First-principles data

compound; system; method; remark; spin-up areal resistance [fΩ m²]; specific resistance for spin-down electrons [fΩ m²]
RuAl (CsCl structure) Σ3 (111)[1-10] STGB containing Co substituted for Ru; with 3.24 solute atoms per square nanometre; LDA + Landauer transport; "the same calculation in r2SCAN missed its lab check on pure metals' clean boundaries; the functionals differ widely on the added resistance; what a magnetic solute adds depends strongly on the functional; the functionals differ on the solute's moment; may not be converged; its magnetic state is unsure"; 2.38; 2.38
Mn on the Al site at the (101)[010] symmetric tilt grain boundary of θ-CuAl2; with 1.08 solute atoms per square nanometre; PBEsol + Landauer transport; "the same calculation in r2SCAN missed its lab check on pure metals' clean boundaries; a lower structure of the clean boundary exists; what a magnetic solute adds depends strongly on the functional; may not be converged"; 1.31; 1.47
Co at the symmetric Σ7 (21-30)[0001] tilt GB in hexagonal close-packed Ru; dopant on Ru site, 3.28 dopant atoms/nm²; r2SCAN + Landauer transport; "this method missed its lab check on pure metals' clean boundaries; what a magnetic solute adds depends strongly on the functional; the functionals differ on the solute's moment; may not be converged"; 1.16; 1.30
interface between fcc Cu(111) and B20-type CoSi(001); layers listed bottom to top, 14:4 commensurate supercell, up to 0.5% strain, close-packed directions misaligned by 8° between successive crystals; r2SCAN + Landauer transport; "this method missed its lab check on sharp joins of pure metals; an idealized interface; sensitive to the cell, as the crystal has few channels"; 60.0; 120
Mn at the Σ3(111)[1-10] symmetric tilt CTB of fcc Cu; dopant on Cu site, 6.02 dopant atoms/nm²; LDA + Landauer transport; "the same calculation in r2SCAN missed its lab check on pure metals' clean boundaries; the solute hardly binds there; the solute's site lies off the boundary plane; what a magnetic solute adds depends strongly on the functional; may not be converged"; 0.272; 1.20
the C11b MoSi2(110) / 11.3 Cl atoms per nm² / C11b MoSi2(110) junction; listed from the bottom up, close-packed rows parallel; r2SCAN + Landauer transport; "this method missed its lab check on sharp joins of pure metals; an idealized interface; sensitive to the cell, as the crystal has few channels"; 244; 284
Co solute at the fcc Rh Σ5 (001) twist boundary; dopant on Rh site, 1.38 dopant atoms/nm²; r2SCAN + Landauer transport; "this method missed its lab check on pure metals' clean boundaries; what a magnetic solute adds depends strongly on the functional; may not be converged"; 0.887; 0.843
Co replacing Si at the (011) twin boundary of C54-type TiSi2; areal solute density 0.88 atoms/nm², lattice parameters ordered a < b < c; PBEsol + Landauer transport; "the same calculation in r2SCAN missed its lab check on pure metals' clean boundaries; what a magnetic solute adds depends strongly on the functional; the functionals differ on the solute's moment; may not be converged"; 2.25; 2.26